Computed values

BeCaBr4 (Cmcm, no. 63) by r²SCAN, of the electrons alone => refractive index n 1.754, linear birefringence 0.026
HgO (C2/c, no. 15) by r²SCAN, of the electrons alone => linear birefringence 0.449, refractive index n 2.396; vs measured: HgO (montroydite, Pnma): size of the birefringence = 0.28 (at 671 nm, greatest minus least index, Li light), refractive index = 2.5 (at 589 nm)
P4O7 (P1, no. 1) by HSE06 (remark: without LO-TO splitting) => ω_max(Γ) 1326 cm-1
Ba2CdBi (Fm-3m) by r2SCAN => formation energy from the elements -0.74 eV atom⁻¹
Sr3H3I2Br (P4/nmm, no. 129) by r²SCAN+rVV10 => formation energy from the elements -1.47 eV atom⁻¹
Rb2O2 (Immm) by r2SCAN => ρ 3.81 g/cm3, energy relative to competing phases -96 meV atom⁻¹, crystal binding energy relative to isolated atoms 2.92 eV atom⁻¹; vs measured: density = 3.8 g/cm³ (orthorhombic, 298 K)
Zn2Sr (P6/mmm, no. 191) by PBEsol with the coupling to phonons => electronic specific heat coefficient γ 7.97 mJ/(mol K²)
C15 Al2Ca by r2SCAN => solar absorptance of a flat surface 33 %, plasmonic figure of merit −ε′/ε″ at 633 nm 0.44, R at 633 nm 58 %, daylight transmittance at a film thickness of 10 nm 29 %, absolute reflectance anisotropy between polarizations at 633 nm 0 points, ratio of the two largest principal plasma energies (smaller/larger) 1
IrYP (P6_3/mmc, no. 194) by PBE => cell volume per atom 19.1 A^3/atom
Ni2MgCaN2 (P-4m2, no. 115) by r2SCAN => formation energy from the elements -0.60 eV atom⁻¹
BiMnLi (P4/nmm, no. 129) by r²SCAN+rVV10 => ρ 6.31 g/cm3, energy relative to competing phases 48 meV atom⁻¹, crystal binding energy relative to isolated atoms 2.83 eV atom⁻¹
AgSiF5 (I-4, no. 82) by r2SCAN => formation energy from the elements -2.74 eV atom⁻¹